{"compound": "rhombohedral GdEuO2(11-20) slab", "space_group": "R3m, #160", "system": "5.7 Å thin film", "method": "MACE-MPA-0 (machine-learned potential)", "surface energy [J/m²]": 0.64}
{"compound": "trigonal Pt2Al3(10-10) slab", "space_group": "P-3m1, #164", "system": "7.3 Å thin film", "method": "GGA-PBEsol", "surface energy [J/m²]": 2.09}
{"compound": "orthorhombic Fe2SiP(010) slab", "space_group": "Pmc21, #26", "system": "11.8 Å thin film", "method": "PET-MAD-S 1.6 (machine-learned potential)", "surface energy [J/m²]": 3.62}
{"compound": "monoclinic Au9HgSn2(100) slab", "space_group": "C2, #5", "system": "8.8 Å thin film", "method": "PET-MAD-S 1.6 (machine-learned potential)", "surface energy [J/m²]": 0.54}
{"compound": "In2PSb", "space_group": "R3m", "system": "(11-20) surface, 8.8 Å film", "method": "GGA-PBEsol", "surface energy [J/m²]": 0.45}
{"compound": "rhombohedral Li2SbNbO6(11-20) slab", "space_group": "R-3, #148", "system": "5.1 Å thin film", "method": "MACE-MPA-0+D3(BJ) (machine-learned potential)", "surface energy [J/m²]": 1.12}
{"compound": "monoclinic NaScZn4N4(100) slab", "space_group": "P2/m, #10", "system": "5.8 Å thin film", "method": "GGA-PBEsol", "surface energy [J/m²]": 0.78}
{"compound": "orthorhombic HfSnO4(010) slab", "space_group": "Cmmm, #65", "system": "3.4 Å thin film", "method": "DFT-LDA", "remark": "doubtful: it includes the strain energy of another functional's geometry", "surface energy [J/m²]": 2.32}
{"compound": "antifluorite Mg2Sn(111) slab", "system": "7.9 Å thin film", "method": "revPBE", "remark": "doubtful: it includes the strain energy of another functional's geometry", "surface energy [J/m²]": 0.42}
{"compound": "orthorhombic Cd2SnO4(010) slab", "system": "5.0 Å thin film", "method": "MACE-MPA-0 (machine-learned potential)", "surface energy [J/m²]": 0.82}
{"compound": "Ni2CuAl3", "space_group": "Cmmm", "system": "(010) surface, 6.1 Å film", "method": "GGA-PBEsol", "surface energy [J/m²]": 1.73}
{"compound": "orthorhombic MnFeB2(100) slab", "space_group": "Pmn21, #31", "system": "5.9 Å thin film", "method": "GGA-PBEsol", "surface energy [J/m²]": 3.50}
{"compound": "D022 VNi3(100) slab", "system": "3.5 Å thin film", "method": "r2SCAN meta-GGA", "remark": "doubtful: it includes the strain energy of another functional's geometry", "surface energy [J/m²]": 2.88}
{"compound": "orthorhombic ZrO2(100) slab", "space_group": "Pca21, #29", "system": "10.5 Å thin film", "method": "SevenNet-0 (machine-learned potential)", "surface energy [J/m²]": 1.02, "experiment": "ZrO2 (amorphous): mean surface energy = 0.5 J/m² (surface in air, drop solution calorimetry)"}
{"compound": "tetrataenite (FeNi)", "system": "(110)-oriented surface, 5.2 Å thin film", "method": "AM05", "remark": "doubtful: it includes the strain energy of another functional's geometry", "surface energy [J/m²]": 3.12}
{"compound": "orthorhombic NiSi(001) slab", "space_group": "Pnma, #62", "system": "11.3 Å thin film", "method": "GGA-PBEsol", "remark": "doubtful: it includes the strain energy of another functional's geometry", "surface energy [J/m²]": 2.15}